DFT results

ωB97M-V without VV10//ωB97X-D3(BJ) run on gaseous [LiF]2, name: lithium fluoride dimer finished: μ = 0.01 D